{"formula": "Mg1 S1", "sg": "P3m1", "case": "+1% biaxial strain in the (0001) plane", "measured": "unstrained Mg1 S1 (B1, Fm-3m): refractive index 2.271 (at 589 nm); unstrained Mg1 S1 (rock salt, Fm-3m): electronic permittivity 5.1", "xc": "r2SCAN meta-GGA", "lowest Γ-point phonon frequency excluding acoustic modes (imaginary reported as negative) [cm-1]": 38.15, "one-third of the trace of the high-frequency dielectric tensor": 3.758, "static refractive index n(0) averaged over directions": 1.938, "optical anisotropy Δn (n_e − n_o)": 0.002}
{"formula": "Mo1 S2 Te2 W1", "sg": "P3m1", "case": "-1.5% biaxial strain in the (0001) plane", "xc": "PBE+D3(BJ)", "volume per atom [Å³/atom]": 20.1}